- hexagonal AuYbSb (space group P63mc, no. 186), (10-10) face, 16.1 Å thin film: DFT (PBEsol) surface energy 1.03 J/m2
- monoclinic AgPdF4 (space group P21/c, no. 14), (0 0 1) face, 8.4 Å thin film: SevenNet-l3i5 (machine-learned potential) surface energy 0.18 J/m2